{"compound": "Hf diffusion along the (11-21)[1-100] symmetric tilt grain boundary in hcp Ru", "method": "PBEsol", "remark": "the same calculation in r2SCAN missed its lab check", "migration barrier of the pair of substitutional Hf and a vacancy on Ru sites (along [1-100]) [eV]": 1.94, "migration barrier of the pair of substitutional Hf and a vacancy on Ru sites (along [11-2-6]) [eV]": 1.98}